With GAM, we obtain for cubic CsVF3 an elastic-constant Debye temperature TD of 347.1 K.
With MACE-MPA-0 (machine-learned potential), we obtain for MnCo2Ni2 (C2/m) an elastic-constant Debye temperature TD of 488.9 K.
Calculations on Ba2N2Br (C2/c) with GGA-PBEsol yield an elastic-constant Debye temperature TD of 229.6 K.
With GGA-PBEsol, we obtain for ordered Sr0.5Ca0.5O (R-3m) an elastic-constant Debye temperature TD of 521.8 K.
Calculations on YAgOS (R-3m) with GGA-PBEsol yield an elastic-constant Debye temperature TD of 356.1 K.
With GGA-PBEsol, we obtain for HfZrAsP (R3m) an elastic-constant Debye temperature TD of 395.7 K.
With r²SCAN, we obtain for K3AlGa2O6 (C2/m) an elastic-constant Debye temperature TD of 586.5 K.
Calculations on Pd3HgO6 (Cmmm) with GGA-PBEsol yield an elastic-constant Debye temperature TD of 390.0 K.